DFT results

When a (110)-cut slab of NaBa₂RuO₆ (about 12 Å thick) is calculated with HSE06, the net moment is 0.10 μB/atom. When Fe6Ni8AlGa (space group Cmmm) is calculated with HSE06 (remark: doubtful: the cells may be in different spin or electronic states, so their differences needn't come from the stated change), the net moment is 1.40 μB/atom. When NdTe₃ (space group Cmcm, #63) is calculated with LDA+U (remark: doubtful: the run may have ended in a false, metastable or unconverged electronic or spin state), the net moment is 0.82 μB/atom. When the YFeO₃ orthoferrite (001) surface (10.3 Å film) is calculated with PBEsol, the net moment is 0.60 μB/atom. We ran PBEsol on ScMnSi (space group Pnma, #62) and found that its net moment is 0.43 μB/atom. When LaNiO₃ (space group C2/c, #15) is calculated with HSE06 (remark: doubtful), the net moment is 0.20 μB/atom. We ran HSEsol on the Mn₃Si₄ (001) surface (space group I4/mmm, #139) (9.2 Å film) and found that its net moment is 0.22 μB/atom. When Fe₃Ni₅ (space group Cmmm, #65) is calculated with optPBE-vdW, the net moment is 1.36 μB/atom. When the Fe₂CoAl (110) surface (space group F4̄3m, #216) (4.0 Å film) is calculated with PBEsol, the net moment is 1.43 μB/atom. When the Pt₇Ni₄ (100) surface (space group P1̄, #2) (4.5 Å film) is calculated with BEEF-vdW, the net moment is 0.38 μB/atom. When Cs₂NiPdC₄N₄Br₂ (space group I4/mmm, #139) is calculated with r2SCAN, the net moment is 0.14 μB/atom. We ran HSE06 on W₂Co₃Pt₄ (space group C2/m, #12) and found that its net moment is 0.50 μB/atom.